Simulation summary

Task: estimate the r²SCAN result for KLaHfTiO6 (F-43m) (at 12 GPa).
Answer: cell volume per atom 12.1 Å^3/atom

Q: What does PBEsol give for SrZrCo4Ge4 (C2/m) (+2.25% biaxial strain in the (010) plane)?
A: The cell volume per atom is 15.7 Å^3/atom.